First-principles data

ωB97X-D3(BJ) predicts that gaseous FeOCl2⁻ (sextet, anion of: dichlorooxoiron) has a Fe-O distance of 1.672 Å, a Fe-Cl distance (center to ligand) of 2.267 Å, a Cl-Fe-Cl angle of 114 degrees and a Cl-Fe-O angle of 123 degrees.

ωB97X-D3(BJ) gives gaseous Fe(OH)2⁺ (sextet, cation of: dihydroxoiron) a Fe-O distance (center to ligand) of 1.698 Å and a O-Fe-O angle of 151 degrees.

ωB97X-D3(BJ) gives gaseous Fe(acac) (name: (acetylacetonato)iron) (remark: a ground state's spin is unsure) a Fe-O distance (center to ligand) of 1.980 Å and a O-Fe-O angle of 89 degrees.